Calculated properties

crystal, symmetry, case, theory, remark, result
Zr₂CN, "Pnnm, orthorhombic", -, DFT-r2SCAN, -, volume 12.6 A^3/atom
PdNiGe, "P4/nmm, tetragonal", +0.5% uniaxial strain along [110], DFT-r2SCAN, -, calculated bandgap energy 0.00 eV
Ti₃Mo₃N₄, "P4mm, tetragonal", -, DFT-HSE06, -, formation energy from the elements -1.06 eV/atom
Zn₃NF₃, "Pm3̄m, cubic", -, r2SCAN+D3(BJ), -, volume 10.9 A^3/atom
Zn₂CdAl₂Se₆, "P1, triclinic", -, DFT-PBEsol, -, low-frequency dielectric constant 9.7
Hf₄RhCd, "P4/mmm, tetragonal", -, DFT (LDA), -, volume 19.1 A^3/atom
Zn₃PI₃, "Pm, monoclinic", "-3.6% uniaxial strain along [100], other dimensions held", DFT-r2SCAN, without LO-TO splitting, highest-frequency Γ mode without LO–TO splitting 389 cm⁻¹
LaScPd₂, "P4/mmm, tetragonal", -, DFT-PBEsol, -, wavenumber of the lowest-lying optical phonon at the Brillouin zone centre (negative if imaginary) 68.28 cm⁻¹
Mg₂Zn₃S₄Se, "Imm2, orthorhombic", -, DFT-r2SCAN, -, CBM effective mass 0.21 m_0
Ba₂SrSi₆, "R3̄, rhombohedral", -, DFT-HSE06, doubtful: it includes the strain energy of another functional's geometry, formation energy from the elements -0.37 eV/atom
TaW₂Ti, "Imm2, orthorhombic", -, DFT (LDA), -, formation energy from the elements -0.09 eV/atom
RbKLi₂Se₂, "P4mm, tetragonal", -3% biaxial strain in the (110) plane, DFT-PBEsol, -, volume 23.8 A^3/atom